Simulation summary

## triclinic Cu2FeAlO5 [P-1]
r²SCAN+U results
net spin moment: 0.0 μB/atom

## trigonal HfFeZn2 [P3m1]
r²SCAN results
remark: the magnetic order is undecided
net spin moment: 0.4 μB/atom